Compound	Space group	System	Functional	Remark	Result	observed
rock-salt tin selenide	Fm$\bar{3}$m	$\mathrm{Co_{Sn}}$ defect, x_Co = 3.7%	HSE06	doubtful	computed maximum bandgap in the neighbourhood of the Fermi energy 0.604 eV; computed electronic gap between occupied and empty levels 0.604 eV; net magnetic moment of the simulation cell (spin only) 3 μB	undoped SnSe (Pnma): band gap 0.9 eV (indirect)
TaMoS4	Pmma	-	r²SCAN+rVV10	-	V/N 19 Å³/atom	-
CF$_{2}$Y$_{2}$	P$\bar{3}$m1	(11$\bar{2}$0) surface plane, 10.9-Å-thick slab	PBEsol	-	electron affinity (EA) 2.0 eV	-
SrO2	C2/c	-	HSE06	-	computed electronic band gap 5.1 eV	-
Fe4Co4Pt	Imm2	-	HSE06	doubtful: it includes the strain energy of another functional's geometry	mixing energy relative to Co$_{8}$Pt and Fe$_{8}$Pt in the I4/mmm structure 12.67 meV per atom	-
lithium orthoniobate	Pmn2$_{1}$	-	r2SCAN	-	formation enthalpy -2.7 eV per atom	-
strontium stannate	R$\bar{3}$c	(11$\bar{2}$0) surface plane, 8.6-Å-thick slab	HSE06	-	average nearest-neighbor distance ⟨d$_{NN}$⟩ 2.092 angstrom; extent of the slab's atomic coordinates along the surface normal 7.833 angstrom; separation of the closest pair of atoms 1.938 angstrom	-
Ag$_{3}$RhZn$_{4}$	P4/mmm	$\mathrm{V_{Zn}}^{×}$ defect (next to 8 Ag and 6 Zn), 32 atoms/cell	HSE06	-	D(E) averaged from about 0.4 eV below to about 0.4 eV above E$_{F}$ 0.220 states/eV per atom	-
Ge$_{3}$RuSr	I4mm	-	r²SCAN+SOC	-	V/N 20 Å³/atom	-
Pt$_{4}$S$_{3}$Se$_{7}$Ti	P3m1	$\mathrm{I_{S}}$ defect (site 1 of 3), 1 out of 9	BEEF-vdW	-	D(E) averaged from about 0.4 eV below to about 0.4 eV above E$_{F}$ 0.304 states/eV per atom	-
BaBi2Al2O7	R32	As substituting for Bi, 1 in 8	HSE06	-	energy of substitution -1.0 eV	-
Cu$_{3}$In$_{2}$Pd$_{3}$	Pmmm	$\mathrm{Cd_{Pd}}$ defect (site 2 of 3), 1 out of 12	HSE06	-	D(E) averaged from about 0.4 eV below to about 0.4 eV above E$_{F}$ 0.293 states/eV per atom	-
MgSe$_{3}$Y$_{2}$	I4/mmm	(1 1 0) surface plane, 11.2-Å-thick slab	HSE06	-	computed electronic band gap 0.0 eV	-
dicalcium aluminate	Ima2	$\mathrm{Zr_{Ca}}$ defect, 1 out of 8	r²SCAN+D3(BJ)-ATM	-	energy of substitution 3.4 eV	-
Cr3Si-type PtV$_{3}$	-	-	PBEsol+DMFT	-	largest screened d-shell local moment in the paramagnetic phase 0.304 μB; largest instantaneous d-shell magnetic moment 1.907 μB	-
BaCuPS$_{4}$	I$\bar{4}$	(1 0 0) surface plane, 10.1-Å-thick slab	r²SCAN+SOC	doubtful: it includes the strain energy of another functional's geometry	surface energy σ 0.2 J m-2	-